Compound & Symmetry & System & Method & Remark & Result \\
\hline
TiCoNiSi6(100) & #107 & 5.4 Å thick & r2SCAN meta-GGA & doubtful: it includes the strain energy of another functional's geometry & surface energy 1.62 J/m2 \\
Y2Pt2BiSb & #160 & Pb_Sb defect, sublattice concentration 1/4 & DFT (PBEsol) & doubtful: it includes the strain energy of another functional's geometry & substitution energy 1.06 eV \\
Au2O3(010) & #43 & 6.4 Å thick & PBE+D4 & - & electron affinity 6.35 eV \\
ZrTa2Au & Ama2 & - & DFT (PBEsol) & - & density 14.80 g/cm³; mean distance to the nearest neighbour 2.699 Å; lattice constant a 5.258 Å; lattice constant b 7.499 Å; lattice constant c 7.397 Å; mean distance from Zr to its 14 nearest neighbours 3.067 Å \\
CrSb2 & Pnnm & (010) surface, 10.3 Å film & DFT (PBE) & not the ground state & work function 4.66 eV \\
CoN(110) & #216 & 4.5 Å thick & PW91 & - & density of states within about 0.2 eV of the Fermi level 0.697 states/eV per atom \\
Ga2Al3As5 & #8 & - & PET-MAD-S 1.6 (machine-learned potential) & - & volume 22.9 Å³/atom \\
HfAl3 & #12 & neutral Va_Hf defect, supercell size: 32 atoms & r2SCAN meta-GGA & - & mean outward shift of the defect site's first shell of neighbours -0.049 Å; largest shift of a host atom 0.119 Å \\